DFT results

Task: estimate the derived from HSE06, and from a hydrogen-like model (on r2SCAN's band mass), and from the study of a defect (r2SCAN, against HSE06's band edges) result for Hᵢ in cubic spinel Zn₂GeO₄.
Answer: defect formation energy of hydrogen in the +1 charge state at the hydrogen donor transition level 2.09 eV